Calculated properties

Task: estimate the PBEsol on HSE06 geometries result for C on O's site next to C on O's site in HfO2 (space group Pca21) (charge -1, spin 1/2, on the O site with 4 Hf at a mean 2.18 Å and the O site with 4 Hf at a mean 2.18 Å, about C1 symmetry, nucleus: Hf with 6 O at 2.04 to 2.26 Å and 1 C at 2.45 Å, 3.55 Å from the atom with the most spin, mean of 2 alike) (remark: hardly checked against measurements for such a metal; the electron may be partly the host's own; the orbital term is left out, and may be large; the isotropic part lacks core polarization).
Answer: isotropic ¹⁷⁷Hf hyperfine coupling a 78.5 MHz and axial ¹⁷⁷Hf hyperfine coupling b (A∥ = a + 2b) 5.69 MHz